Simulation summary

HfZrNi4B4 (Cmmm), shear strain of +1.2% between the [001] and [010] directions; DFT-r2SCAN; frequency of the lowest Γ-point optical mode (negative values denote imaginary frequencies): 146.0 cm^-1
Ga4AlP2As3 (R3m), under biaxial strain of +3% in the (0001) plane, other dimensions fixed; DFT-r2SCAN; frequency of the lowest Γ-point optical mode (negative values denote imaginary frequencies): 49.14 cm^-1
PtRh4Ti5 (P4/mmm); DFT-PBEsol; frequency of the lowest Γ-point optical mode (negative values denote imaginary frequencies): 51.32 cm^-1
ScTiP2 (R-3m), at p = 20 GPa; MACE-MPA-0 (machine-learned potential); frequency of the lowest Γ-point optical mode (negative values denote imaginary frequencies): 248.2 cm^-1
LaAlO3 (P21/m); PET-OMAD-S (machine-learned potential) (remark: doubtful: it relaxed to a cell whose proportions differ from the given one's by over 8%); frequency of the lowest Γ-point optical mode (negative values denote imaginary frequencies): 81.63 cm^-1
V2Fe (Cmcm), in the unit cell of Ti2Fe; DFT-r2SCAN (remark: doubtful); frequency of the lowest Γ-point optical mode (negative values denote imaginary frequencies): 135.2 cm^-1
MgCd2Se3 (Cmc21), biaxially strained by +2% in the (001) plane; PET-OMAD-S (machine-learned potential); frequency of the lowest Γ-point optical mode (negative values denote imaginary frequencies): 35.21 cm^-1
HfSnO4 (Cmmm), -3% biaxial strain in the (001) plane; DFT-PBEsol; frequency of the lowest Γ-point optical mode (negative values denote imaginary frequencies): 60.42 cm^-1
matlockite-type bismuth oxyiodide; rev-vdW-DF2; frequency of the lowest Γ-point optical mode (negative values denote imaginary frequencies): 50.01 cm^-1
Ta2WSiC4 (P3m1), biaxially strained by -1.6% in the (0001) plane; DFT-HSE06; frequency of the lowest Γ-point optical mode (negative values denote imaginary frequencies): 53.31 cm^-1
RaAuSeF (P4/nmm), biaxially strained by -1.5% in the (110) plane; DFT-r2SCAN; frequency of the lowest Γ-point optical mode (negative values denote imaginary frequencies): -68.05 cm^-1
HfFe5 (F-43m), at p = 5 GPa; DFT-PBEsol; frequency of the lowest Γ-point optical mode (negative values denote imaginary frequencies): 174.4 cm^-1
RbLaIn2I6 (R3); PET-MAD-S 1.6 (machine-learned potential); frequency of the lowest Γ-point optical mode (negative values denote imaginary frequencies): 21.31 cm^-1
HgCd4STe4 (R3m), biaxially strained by +1.6% in the (0001) plane; MACE-MPA-0 (machine-learned potential); frequency of the lowest Γ-point optical mode (negative values denote imaginary frequencies): 18.90 cm^-1
Ga5AlP4As2 (P3m1), -2% [11-20] uniaxial strain; DFT-r2SCAN; frequency of the lowest Γ-point optical mode (negative values denote imaginary frequencies): 44.34 cm^-1
CsMgN3O6 (R3); DFT-PBEsol; frequency of the lowest Γ-point optical mode (negative values denote imaginary frequencies): 80.91 cm^-1; average high-frequency dielectric constant: 2.934; static refractive index n(0) averaged over directions: 1.713; birefringence (n_e − n_o): -0.033